[r2SCAN] In₃Ga₄P₆As (R3m, No. 160), under biaxial strain of +3% in the (0001) plane, other dimensions fixed: hole mass (harmonic mean over directions) = 0.162 m_e, energy relative to the unstrained cell = 23.18 meV/atom, mean in-plane stress, positive in tension = 4.931 GPa
[MACE-MPA-0 (machine-learned potential)] SnCdZn₂O₄ (P3m1, No. 156) (remark: without LO-TO splitting): highest zone-center phonon = 512 cm-1